{"formula": "β-Ga2O3", "sg": "C2/m", "case": "Mo on Ga's site, charge +2, spin 1/2, on the Ga site with 6 O at a mean 2.00 Å, about Cs symmetry, nucleus: Mo with 6 O at 1.90 to 2.09 Å, part of the defect and with the most spin", "xc": "HSE06", "remark": "not checked against measurements", "eQV_zz/h for ⁹⁵Mo [MHz]": -4.17, "electric field gradient asymmetry parameter": 0.64}